{"compound": "Zn7CoTa16N32", "space_group": "P1", "method": "r²SCAN", "D_calc [g/cc]": 9.58, "E_compound − E_competing phases [meV atom⁻¹]": 37, "cohesive energy (E_coh) [eV per atom]": 6.26}
{"compound": "Zr4Fe4Si7", "space_group": "I4/mmm", "method": "r²SCAN", "D_calc [g/cc]": 6.06, "E_compound − E_competing phases [meV atom⁻¹]": -15, "Fermi-level density of states [per eV per atom]": 0.38}
{"compound": "Cd3TeS2", "space_group": "Cmc2_1", "method": "r2SCAN+rVV10", "D_calc [g/cc]": 5.25, "E_compound − E_competing phases [meV atom⁻¹]": 14, "cohesive energy (E_coh) [eV per atom]": 2.79}
{"compound": "Cu2GeSeS2", "space_group": "Cc", "method": "r2SCAN+rVV10", "D_calc [g/cc]": 4.98, "E_compound − E_competing phases [meV atom⁻¹]": 2, "cohesive energy (E_coh) [eV per atom]": 3.91}
{"compound": "Lu8Y7TiO18(O2)7", "space_group": "P1", "method": "r²SCAN", "D_calc [g/cc]": 7.27, "E_compound − E_competing phases [meV atom⁻¹]": 69, "cohesive energy (E_coh) [eV per atom]": 6.49}
{"compound": "layered antiperovskite Li7O2Br3", "method": "r²SCAN", "D_calc [g/cc]": 3.18, "E_compound − E_competing phases [meV atom⁻¹]": 23, "cohesive energy (E_coh) [eV per atom]": 3.57}
{"compound": "ε-TaN", "space_group": "P-62m", "experiment": "density = 14.3 g/cm³ (ε, hexagonal)", "method": "revTPSS", "D_calc [g/cc]": 14.30, "Fermi-level density of states [per eV per atom]": 0.09}
{"compound": "V5P3N", "space_group": "P6_3/mcm", "method": "r²SCAN", "D_calc [g/cc]": 5.84, "E_compound − E_competing phases [meV atom⁻¹]": 97, "cohesive energy (E_coh) [eV per atom]": 5.19, "Fermi-level density of states [per eV per atom]": 0.59}
{"compound": "TiMnGe", "space_group": "P-62m", "method": "r²SCAN", "D_calc [g/cc]": 6.37, "E_compound − E_competing phases [meV atom⁻¹]": -95, "cohesive energy (E_coh) [eV per atom]": 4.51, "Fermi-level density of states [per eV per atom]": 0.36}
{"compound": "YAg4Ga3(SO4)8", "space_group": "C2/m", "method": "r2SCANh", "D_calc [g/cc]": 4.03, "E_compound − E_competing phases [meV atom⁻¹]": 20}
{"compound": "Ba3Sn2O7", "space_group": "I4/mmm", "method": "r²SCAN", "D_calc [g/cc]": 6.81, "E_compound − E_competing phases [meV atom⁻¹]": -1, "cohesive energy (E_coh) [eV per atom]": 5.26}
{"compound": "Na2MgTe2", "space_group": "Ibam", "method": "r²SCAN", "D_calc [g/cc]": 3.46, "E_compound − E_competing phases [meV atom⁻¹]": 17, "cohesive energy (E_coh) [eV per atom]": 2.77}
{"compound": "SbTeSe4", "space_group": "P2/m", "method": "r2SCAN+rVV10", "D_calc [g/cc]": 5.79, "E_compound − E_competing phases [meV atom⁻¹]": 39, "cohesive energy (E_coh) [eV per atom]": 2.77, "Fermi-level density of states [per eV per atom]": 0.38}
{"compound": "Hf4NiGe4", "space_group": "Pnma", "method": "GGA-PBEsol", "D_calc [g/cc]": 11.53, "E_compound − E_competing phases [meV atom⁻¹]": 72, "Fermi-level density of states [per eV per atom]": 0.35}
{"compound": "Sr16Mn8O29", "space_group": "P1", "method": "r2SCAN+U", "D_calc [g/cc]": 5.23, "E_compound − E_competing phases [meV atom⁻¹]": 0}
{"compound": "Tl2Zr(BO3)2", "space_group": "R-3m", "method": "r²SCAN", "D_calc [g/cc]": 6.46, "E_compound − E_competing phases [meV atom⁻¹]": -2, "cohesive energy (E_coh) [eV per atom]": 6.00}
{"compound": "Rb3KCdCl6", "space_group": "R-3c", "method": "r2SCAN+rVV10", "D_calc [g/cc]": 3.11, "E_compound − E_competing phases [meV atom⁻¹]": -10, "cohesive energy (E_coh) [eV per atom]": 3.25}
{"compound": "Li4Ni3Sn3Nb2O16", "space_group": "Cm", "method": "r2SCAN+U", "D_calc [g/cc]": 5.38, "E_compound − E_competing phases [meV atom⁻¹]": 40}
{"compound": "Nb5C4N", "space_group": "I4/m", "method": "r²SCAN", "D_calc [g/cc]": 7.83, "E_compound − E_competing phases [meV atom⁻¹]": 30, "cohesive energy (E_coh) [eV per atom]": 7.49, "Fermi-level density of states [per eV per atom]": 0.37}
{"compound": "CuHg2GaS4", "space_group": "I-4", "method": "r2SCAN+rVV10", "D_calc [g/cc]": 6.35, "E_compound − E_competing phases [meV atom⁻¹]": 20, "cohesive energy (E_coh) [eV per atom]": 3.08}
{"compound": "CsYZnS3", "space_group": "Cmcm", "method": "r2SCAN+rVV10", "D_calc [g/cc]": 3.97, "E_compound − E_competing phases [meV atom⁻¹]": -16, "cohesive energy (E_coh) [eV per atom]": 4.47}
{"compound": "K2PbO2", "space_group": "P-1", "method": "r2SCAN+rVV10", "D_calc [g/cc]": 4.84, "E_compound − E_competing phases [meV atom⁻¹]": -8, "cohesive energy (E_coh) [eV per atom]": 3.56}
{"compound": "MgTaRu2", "space_group": "Fm-3m", "method": "r²SCAN", "D_calc [g/cc]": 11.24, "E_compound − E_competing phases [meV atom⁻¹]": 11, "cohesive energy (E_coh) [eV per atom]": 5.95, "Fermi-level density of states [per eV per atom]": 0.70}
{"compound": "Y3RhGa3", "space_group": "C2/m", "method": "r²SCAN", "D_calc [g/cc]": 6.26, "E_compound − E_competing phases [meV atom⁻¹]": 16, "cohesive energy (E_coh) [eV per atom]": 4.58, "Fermi-level density of states [per eV per atom]": 0.45}